First-principles data

RPBE//rev-vdW-DF2 run on surface step Ta(CH₃O)(ads) → Ta(ads) + CH₃O(ads) on TaSi₂(10-12) with Si termination (remark: this method puts whole depositions too far uphill) finished: ΔE_rxn (species adsorbed separately) = 1.40 eV
HSE06 on r²SCAN+rVV10 geometries run on Hf₀.₅Zr₀.₅O₂:Sb (Pca2₁, 12.5% cation-site substitution, 3.12% of O sites vacant for charge balance), unstressed, disorder represented by a single Hf₁₄Zr₁₄Sb₄O₆₂ quasirandom cell (remark: not checked against measurements) finished: calculated bandgap (counting any defect levels) = 3.42 eV
unimolecular rate theory on r²SCAN-D4//PBE0-D3(BJ) run on gaseous cyclo[C(CCH2)CHCHCHCH], 10 Pa in 100 Pa of N2 (remark: the same calculation in ωB97M-V missed its lab check on main-group rates; faster routes may be missing) finished: log10 of an upper bound on the summed rates of all one-step unimolecular decomposition channels in s⁻¹ at 100 °C = -30.1, log10 of an upper bound on the summed rates of all one-step unimolecular decomposition channels in s⁻¹ at 200 °C = -20.1, log10 of an upper bound on the summed rates of all one-step unimolecular decomposition channels in s⁻¹ at 300 °C = -13.6, log10 of an upper bound on the summed rates of all one-step unimolecular decomposition channels in s⁻¹ at 400 °C = -9.0, T(k_tot,upper = 0.01 s⁻¹) for one-step unimolecular decomposition = 640 °C
DD-r²SCAN run on monoclinic ZrO2 [P21/c], Os on Zr's site, net spin 2 μB at charge 0 and 1 μB at charge -1 (remark: the host also self-traps holes; such values missed their lab check) finished: vertical emission energy for radiative hole capture at charge state -1 = 3.05 eV, vertical photoionization energy for hole emission from charge state 0 = 4.81 eV
r²SCAN+rVV10 run on bare TiN(100), RuO4 adsorbed on a full inhibitor layer of CF3COOH (bound by CF3COOH → C2O2F3* + ½ H2; 5.6 per nm²), 1.78 nm² cell (remark: not checked against measurements; its electronic state is in doubt) finished: adsorption energy of the intact molecule, negative when bound = -0.29 eV
LAK on r²SCAN geometries run on InGaZnO₄ (amorphous, quench rate = 3 K/ps), In atom (neighbours O at 2.05, 2.13, 2.14, 2.17 and 2.41 Å; nearest metal Ga at 3.05 Å; 3.35 Å from the defect) at interstitial H (charge 0; as H on metal; nearest metals Zn at 1.8 Å, Ga at 2.7 Å, Zn at 2.8 Å, Ga at 3.1 Å and Ga at 3.2 Å) (remark: a learned potential made the glass; this form is never the stable one in HSE06) finished: l = 0 component of the spin population in the atom's PAW augmentation sphere = -0.001 electrons, spin-up minus spin-down p occupancy of the atom's PAW sphere = -0.001 electrons, d-projected spin population within the atomic PAW sphere = 0.000 electrons
HSE06 run on O-vacancy defect near the interface of an amorphous Al₂O₃ film on amorphous SiO₂, within non-crystalline Al₂O₃, 0.6 Å from interface no. 1 (remark: one site in one model; a lower structure may be missing; this method missed its lab check) finished: ε(+2/0) − E_VBM, a-Al₂O₃ = 2.65 eV
transition-state theory on rev-vdW-DF2//r²SCAN+rVV10 run on amorphous Al2O3 with 7.2 OH per nm², reaction HfCp2Me2 → Hf(C5H5)2Me* + Me* (HfCp2Me2 = bis(cyclopentadienyl)dimethylhafnium), 1.11 nm² cell, gas at 10 Pa (remark: this method missed its lab check on sticking probabilities; includes a surface proton's move; one patch of a glass that a learned potential made; other bonds change too; the product can fall back, so it assumes a further step that takes 1 s; the slab has a lower form; with estimated vibrations) finished: log10 of the site-normalized net reaction rate in s⁻¹ at 150 °C, with competing channels neglected = -8.3, log10 of the site-normalized net reaction rate in s⁻¹ at 250 °C, with competing channels neglected = -7.3, log10 of the site-normalized net reaction rate in s⁻¹ at 350 °C, with competing channels neglected = -6.6, log10 of the site-normalized net reaction rate in s⁻¹ at 450 °C, with competing channels neglected = -7.1
RPBE run on Al substituting for Ru at the metastable form of the coincidence interface of RuAl(110) with O-terminated α-quartz SiO2(0001), interface supercell with 10:6 surface cells, twist 0°, SiO₂ strain components 1.1% and -1%, 1 antisite atom per 1.26 nm² (remark: not checked against measurements; an idealized interface, with no sites tried inside the SiO2; the partner has distorted; the clean interface may be only metastable; the host has moments that may be an artifact; the interface was relaxed in a higher electronic state) finished: E_seg at the most stable segregation site, relative to a substitutional site in bulk RuAl (negative if bound) = -3.02 eV
r²SCAN+rVV10 run on wurtzite AlN with C on 2.08% of the anion sites and O on 2.08% of the anion sites, stress-free, Al48CN46O cell (remark: this method missed its lab check) finished: in-plane optical dielectric constant (perpendicular to c) = 4.20, electronic dielectric constant along [0001] = 4.41
r²SCAN+rVV10 run on amorphous SiO2 with 4.1 OH per nm², reaction O-[C3H9Si]* + Ru(EtCp)2 → O-Ru(EtCp)* + [C3H9Si]EtCp (Ru(EtCp)2 = bis(ethylcyclopentadienyl)ruthenium) at a full inhibitor layer of (diethylamino)trimethylsilane (bound by SiMe3(NEt2) + H* → SiC3H9* + C4H11N; 2.8 per nm²), less one molecule per cell,, 1.45 nm² cell (remark: not checked against measurements; a higher saddle may lie on the way; from a constrained structure, not a true saddle; one patch of a glass that a learned potential made; the slab has a lower form) finished: apparent barrier (transition state vs. separated reactants) = 3.05 eV, transition-state energy relative to the adsorbed state = 3.87 eV
PBEsol ΔSCF on r²SCAN+rVV10 geometries run on bare Mo(110) surface, F atom (in F3W; bonded to W) of the adsorbed product of the step WF4* → WF3* + F* (earlier: WF6 dissociates at its bond to F, then the fragment gives F to the face), adsorbate coverage of 0.89 per nm² (remark: not checked against measurements; the product may have lower forms) finished: F 1s XPS chemical shift referenced to F bonded to W in the free WF₆ molecule after addition of the adsorbate-free surface's work function = -5.08 eV
r²SCAN+rVV10 run on bare NiSi(010), in the setting Pnma, whose b is the shortest axis, surface Si atom (bonded to 4 Ni and Si, and to Cl and Hf of the adsorbate; 0.1 Å below the adsorbate-free surface's top heavy atom) beside intact adsorbed HfCl4, coverage 0.89 per nm² (remark: the thin slab distorts; the surface is metastable, as it has a lower form) finished: minimum Si–Ni bond length = 2.32 angstrom, longest Si–Ni bond length = 2.44 angstrom, Si-Si bond distance = 2.50 angstrom, Si–Cl bond length to the adsorbate = 2.25 angstrom, Si–Hf bond length to the adsorbate = 3.08 angstrom
harmonic transition-state theory on optB88-vdW//rev-vdW-DF2 run on CH₃C(CH)CH₂* → CH₂C(CH)CH₂* + H* on Al/Ir-terminated IrAl(110) (remark: the same calculation in rev-vdW-DF2 missed its lab check on barriers) finished: log₁₀ of the forward rate constant kf (s⁻¹) at 200 °C = 4.1, log₁₀ of the forward rate constant kf (s⁻¹) at 300 °C = 5.5, log₁₀ of the forward rate constant kf (s⁻¹) at 400 °C = 6.6, log10 kb (s⁻¹ per site, unit coverages) at 300 °C = 8.4
scalar-relativistic r²SCAN run on Si + Si system (two neutral atoms in free space), lowest state found, V(r)/(Z_1Z_2e²/4πε_0r) (remark: not checked against measurements) finished: screening function φ(0.9 Å) = 0.0242, screening function φ(1 Å) = 0.0181, screening function φ(1.1 Å) = 0.0135, screening function φ(1.2 Å) = 0.00985, screening function φ(1.3 Å) = 0.00684, screening function φ(1.4 Å) = 0.00437
optB88-vdW//r²SCAN+rVV10 run on bare Cu(111), inhibitor layer of diethyl sulfide (bound by Et2S → C4H9S* + ½ H2), 1.48 nm² cell (remark: r2SCAN+rVV10 missed its lab check on layers' densities and losses) finished: incremental reaction energy per molecule from 0 to 0.7 molecules per nm² = -0.04 eV, incremental reaction energy per molecule from 0.7 to 1.3 molecules per nm² = -0.17 eV, incremental reaction energy per molecule from 1.3 to 2 molecules per nm² = -0.10 eV